Simulation summary

Compound & System & Functional & Remark & Bader charge of Co (ground state) [e] & Bader charge of Co (with the core hole, counting its charge) [e] & Local spin moment of Co (ground state) [μB] & Local spin moment of Co (with the core hole) [μB] \\
\hline
pristine Co(0001) & surface Co atom (bonded to 9 Co, and to Cl of the adsorbate; level with the adsorbate-free surface's top heavy atom; one of 6 alike) beside reacted Si(nPr)Cl3 (split into C3H7ClSi (on Co) and 2 × Cl (on Co)), adsorbate coverage of 1.19 per nm² & r²SCAN on r²SCAN+rVV10 geometries & other products may be lower & 0.15 & 0.02 & 1.88 & 0.55 \\